Simulation summary

Q: What does r2SCAN+rVV10 give for C26H30N4O9 [C2]?
A: The average QTAIM charge of C is 0.25 e, the average QTAIM charge of H is 0.10 e, the average QTAIM charge of O is -0.85 e and the average QTAIM charge of N is -0.45 e.

Task: estimate the r2SCAN+rVV10 result for C6H7N3O2 [P21/c].
Answer: average QTAIM charge of C 0.23 e, average QTAIM charge of H 0.30 e, average QTAIM charge of O -0.57 e and average QTAIM charge of N -0.79 e